DFT results

| compound | case | theory | result |
|---|---|---|---|
| wurtzite ZnO doped with 25% Ca on the cation sites | zero stress, single Zn₃₆Ca₁₂O₄₈ SQS, homogeneous polarization switching via the nonpolar h-BN-like phase | r2SCAN+rVV10 | mean anion displacement between the two polarization states, relative to the cations 1.096 Å; effective charge per anion over the polarisation reversal path -2.03 e |
| Y,F-codoped t-ZrO₂ (P42/nmc) with 6.25% Y on the cation sublattice and 3.12% F on the anion sublattice | cell and ions relaxed to zero stress, single Zr₃₀Y₂O₆₂F₂ SQS cell | r2SCAN+rVV10 | effective coordination number of Y 7.6; average bond length of Y 2.288 Å; effective coordination number of Zr 6.6; average bond length of Zr 2.153 Å; effective coordination number of O 3.3; average bond length of O 2.158 Å |